SCAN gives a neutral C vacancy (site 2 of 3) in GeSi5C5Sn (P2) (24-atom cell, from the pure elements) (remark: doubtful: it includes the strain energy of another functional's geometry) a ΔEf of 1.42 eV.
PBEsol predicts that the (100) face of orthorhombic Pt2FeZr5 (Pbam) (t_film = 10.7 Å) has an E_surf of 1.61 J m⁻².
HSE06 gives Au_Zn in monoclinic ZnLaC (C2/m) (1 out of 8) (remark: doubtful: it includes the strain energy of another functional's geometry) a substitution energy of -0.71 eV.
HSEsol predicts that tetragonal In3AgAs2S2 (P-4m2) has a calculated largest spacing between adjacent energy levels near the Fermi level of 0.546 eV and a calculated E_LUMO − E_HOMO of 0.546 eV.
HISS gives the (100) face of tetragonal OsCs2O2Cl4 (I4/mmm) (t_film = 10.8 Å) (remark: doubtful: it includes the strain energy of another functional's geometry) an E_surf of 0.10 J m⁻².
PBEsol gives the (100) face of tetragonal Al2Zn2Sm (I4/mmm) (t_film = 4.1 Å) (remark: not the ground state) a DOS within ~0.2 eV of EF of 2.619 states/eV per atom, a near-EF spin polarization of 67.11 % and a highest spin moment of any atom of 5.697 μ_B.
HSE06 predicts that monoclinic Pb2Cd2Rb3Cs (Pm) has a calculated band gap Eg of 0.36 eV.
SCAN predicts that a two-dimensional crystal of hexagonal SbSeCl (P6_3mc) (3-layer stack) (remark: doubtful: the gap is so narrow that the bands may be crossed or inverted) has a calculated band gap Eg of 0.12 eV.
PET-OMat-S (machine-learned potential) predicts that tetragonal AgPd2Ca3 (P4/mmm) has an elastic constant C44 of 22.28 GPa, a VRH Poisson's ratio of 0.314, a polycrystalline longitudinal elastic wave velocity vl of 3.722 km s⁻¹, a transverse wave speed cT in a polycrystalline solid of 1.939 km s⁻¹ and a θD^el of 225.8 K.
HSE06 predicts that the (110) face of tetragonal ZnCu2La3 (P4/mmm) (t_film = 7.7 Å) has a vacuum work function of 2.92 eV.
N12 gives orthorhombic AlScGa4Y2N8 (Amm2) a median of the energy distribution of optical transitions of 5.818 eV.
PBEsol predicts that I_Se in orthorhombic Hg4SSe2Te (Pmm2) (1 out of 8) has a substitution energy of -0.03 eV.